r²SCAN run on Rb6H4IBr (space group C2/m), on the lattice of Cs6H4IBr finished: mean distance to the nearest neighbour = 3.275 Å, mean distance from the Rb site to its 6 nearest neighbours = 3.407 Å
HSE run on YAgOSe (space group P4/nmm, no. 129), using the LaAgOSe cell parameters finished: mean distance to the nearest neighbour = 2.558 Å, mean distance from the Y site to its 4 nearest neighbours = 2.295 Å
r²SCAN run on Sc4PdNi2Cu (space group R-3m, no. 166), shear strain of +4.5% between the [0001] and [1-100] directions finished: mean distance to the nearest neighbour = 2.749 Å, shortest distance from Cu to its first shell of neighbours = 2.750 Å, longest distance from Cu to its first shell of neighbours = 2.800 Å
r²SCAN run on alpha-zirconium (space group P63/mmc, no. 194), shear strain of +1.5% between the [11-20] and [0001] directions finished: mean distance to the nearest neighbour = 3.170 Å, shortest distance from Zr to its first shell of neighbours = 3.170 Å, longest distance from Zr to its first shell of neighbours = 3.241 Å
r²SCAN run on Sr2Sb2O2S3 (space group C2/m), +2.4% biaxial strain in the (001) plane, other dimensions held finished: mean distance to the nearest neighbour = 2.343 Å, shortest distance from S to its first shell of neighbours = 2.733 Å, longest distance from S to its first shell of neighbours = 3.389 Å
r²SCAN run on PtZn2Si (space group P63/mmc), on the lattice of PtZn2Al finished: mean distance to the nearest neighbour = 2.536 Å, mean distance from the Si site to its 3 nearest neighbours = 2.435 Å
r²SCAN run on SrLa2PbO6 (space group R-3, no. 148), using the SrLa2SnO6 cell parameters finished: mean distance to the nearest neighbour = 2.210 Å, mean distance from the Pb site to its 6 nearest neighbours = 2.148 Å
r²SCAN run on Sc2S3 (space group C2/m), -2.25% uniaxial strain along [010], other dimensions held finished: mean distance to the nearest neighbour = 2.500 Å, shortest distance from Sc to its first shell of neighbours = 2.441 Å, longest distance from Sc to its first shell of neighbours = 2.706 Å
GGA-PBEsol run on CaAuAs (space group P63mc), on the lattice of CaAuSb finished: mean distance to the nearest neighbour = 2.864 Å, mean distance from the As site to its 3 nearest neighbours = 2.707 Å
GGA-PBEsol run on ordered In0.25Al0.75Sb (space group P-4m2, no. 115), using the GaAl3Sb4 cell parameters finished: mean distance to the nearest neighbour = 2.650 Å, mean distance from the In site to its 4 nearest neighbours = 2.752 Å
r²SCAN run on MnRuNiAl (space group F-43m, no. 216), +2.25% [001] uniaxial strain, lateral dimensions fixed finished: mean distance to the nearest neighbour = 2.563 Å, shortest distance from Mn to its first shell of neighbours = 2.563 Å, longest distance from Mn to its first shell of neighbours = 2.563 Å
r²SCAN run on LaScCu2O4 (space group P-3m1), on the lattice of YScCu2O4 finished: mean distance to the nearest neighbour = 1.884 Å, mean distance from the La site to its 6 nearest neighbours = 2.317 Å
r²SCAN run on LaMoNAs (space group P4/nmm, no. 129), using the LaRuNAs cell parameters finished: mean distance to the nearest neighbour = 2.093 Å, mean distance from the Mo site to its 4 nearest neighbours = 2.463 Å
r²SCAN run on caesium lithium sulphate (space group F-43m, no. 216), using the CsLiSeO4 cell parameters finished: mean distance to the nearest neighbour = 1.844 Å, mean distance from the S site to its 4 nearest neighbours = 1.488 Å
HSE run on TlScCdF6 (space group P312), on the lattice of CsScCdF6 finished: mean distance to the nearest neighbour = 2.170 Å, mean distance from the Tl site to its 6 nearest neighbours = 3.033 Å
GGA-PBEsol run on HfNbN2 (space group P63/mmc, no. 194), using the HfZrN2 cell parameters finished: mean distance to the nearest neighbour = 2.261 Å, mean distance from the Nb site to its 6 nearest neighbours = 2.274 Å